Formula  Space group  Functional  Remark  Energy per atom referenced to the P-31c atomic arrangement [meV per atom]
GaBaLiF<sub>6</sub>  P312  DFT-PBE  -  0.020
LiCaAlF<sub>6</sub> (lithium calcium aluminium fluoride)  P-31m  r²SCAN+rVV10  doubtful: it includes the strain energy of another functional's geometry  356.5